Calculations on a tungsten-for-germanium substitution (WGe) in Ge4Se3S in P-1 (ordered alloy, Wyckoff position 2i with 1 S and 2 Se neighbors at an average distance of 2.53 Å) with HSE06 hybrid DFT yield a nearest-neighbour W–S distance, charge state -2 of 2.46 Å and a displacement of W from the lattice site in charge state -2 of 0.85 Å.